Crystal & Symmetry & Case & Method & Result \\
\hline
molybdenum monoboride (MoB) & I4$_1$/amd & - & r²SCAN+rVV10+SOC & mean density of states in a window of roughly ±0.2 eV centred on E$_F$ 0.313 states/eV per atom \\
Zr$_4$FeNiSb$_2$ & Pm & at the lattice parameters of Zr$_4$FeNiAs$_2$ & HSE06 & calculated band-gap energy 0.0 eV \\